According to r2SCAN+SOC, the (11-20) surface of InZn2Sb2 in P-3m1 (8.6 Å thick) (remark: doubtful: it includes the strain energy of another functional's geometry) has a surface energy per unit area of 0.44 J m-2. At the DFT (PBEsol) level, the (10-10) surface of Rh5Co in P-3m1 (9.2 Å film) shows a surface energy per unit area of 2.74 J m-2. According to DFT-LDA, the (110) surface of Ta3VW4 in P4/mmm (11.2 Å film) (remark: doubtful: it includes the strain energy of another functional's geometry) has a surface energy per unit area of 3.44 J m-2. At the SevenNet-l3i5 (machine-learned potential) level, the (100) surface of Cs2TeCl4Br2 in I4/mmm (11.3 Å thick) shows a surface energy per unit area of 0.04 J m-2. According to DFT (PBEsol), the (100) surface of SnGe7C2 in I-4m2 (5.6 Å film) (remark: doubtful: the cells may differ in a second way, such as a distortion that only some of them made, so their differences needn't come from the stated change) has a surface energy per unit area of 0.80 J m-2. According to PET-OMat-S (machine-learned potential), the (110) surface of CoRh in I41/amd (10.2 Å thick) has a surface energy per unit area of 2.30 J m-2. According to OFR2, the (100) surface of NiYP2 in I-4m2 (9.4 Å thick) (remark: doubtful: it includes the strain energy of another functional's geometry) has a surface energy per unit area of 1.71 J m-2. According to hybrid DFT (HSE06), the (111) surface of Mg6Bi2N in Fm-3m (20.8 Å film) (remark: doubtful: it includes the strain energy of another functional's geometry) has a surface energy per unit area of 0.48 J m-2.